Calculated properties

Calculations on Ta6Mo2Rh (space group C2/m) with r2SCAN yield an electrons per atom (filled shells, Ta 5d) of 3.9, a band centre from the Fermi level (filled shells, Ta 5d) of -2.31 eV, an electrons per atom (filled shells, Mo 4d) of 5.4, a band centre from the Fermi level (filled shells, Mo 4d) of -2.17 eV, an electrons per atom (filled shells, Rh 4d) of 8.1 and a band centre from the Fermi level (filled shells, Rh 4d) of -3.61 eV.